Task: estimate the r²SCAN+rVV10 result for wurtzite GaN with 8.33% Zn and 8.33% Ti on the cation sublattice ((0001) film at 0% biaxial strain, one quasi-random Ga40Zn4Ti4N48 cell).
Answer: mean internal parameter u 0.3782

Q: What does rev-vdW-DF2 on r²SCAN+rVV10 geometries give for the reaction Y-O + HBr → Y-Br + H-O of one molecule with one Y-O bond in amorphous Y2O3 (at one 2.45 Å bond picked as typical, with the attacked Y bonded to 7 O, and the leaving O to 4 Y at angles of 88°, 91° and 141° to the bond) (remark: the same calculation in r2SCAN+rVV10 missed its lab check on reaction energies; a learned potential made the glass; other bonds change too; the search is unsure in glasses with a metal; the molecule falls apart with no barrier; the attacked bond doesn't fully break)?
A: The reaction energy (from the free gas and the empty glass, negative if favourable) is -0.52 eV.

Q: What does HSE give for a defect pair of a vacant B site and substitutional O on the N site ($\mathrm{Va_{B}}$–$\mathrm{O_{N}}$) in c-BN (charge +1, spin 3/2, about C3v symmetry, nucleus: B with 4 N at 1.56 to 1.57 Å, 3.81 Å from the atom with the most spin, mean of 3 alike) (remark: a state with opposed spins is lower; not HSE06's ground state)?
A: The quadrupole coupling eQVzz/h of ¹¹B is 0.12 MHz, the net spin on the atom (in its Voronoi cell) is 0.006 electrons, the net s spin on the atom (in its PAW sphere) is 0.001 electrons and the net p spin on the atom (in its PAW sphere) is 0.005 electrons.

Q: What does binary-encounter-Bethe (BEB) theory on G0W0 levels//ωB97X-D3(BJ) give for gaseous NiCl2(AsH3) (name: (arsine)dichloronickel) (remark: not checked against measurements)?
A: The total electron-impact ionization cross section at 70 eV is 14.3 Å², the total electron-impact ionization cross section at 100 eV is 14.1 Å², the total electron-impact ionization cross section at 200 eV is 11.6 Å², the total electron-impact ionization cross section at 500 eV is 7.18 Å² and the total electron-impact ionization cross section at 1000 eV is 4.46 Å².